Simulation summary

monoclinic Mo9Pt2Ag (P2/m, #10), Nb_{Mo} defect (site 2 of 4), 1 in 18 / HISS / density of states within about 0.4 eV of the Fermi level: 0.571 states/eV per atom